Computed values

Compound	Space group	Case	Method	DOS near EF (about ±0.4 eV) [states/eV per atom]
Pt2Si3	P63/mmc	substitutional Re impurity at the Pt site (RePt), Re doping level: 6.25%	v2-sregTM	0.282